Computed values

RhYGe3 [I4mm] by r2SCAN meta-GGA => plasma energy ħω_p 4.03 eV, Fermi velocity v_F (rms) 6.47 ×10⁵ m/s, product of electrical resistivity ρ and carrier mean free path λ 20.4 ×10⁻¹⁶ Ω m², minimum plasma frequency 3.99 eV, highest plasma frequency ω_p in any direction 4.11 eV, resistivity–mean free path product along the best axis 18.3 ×10⁻¹⁶ Ω m²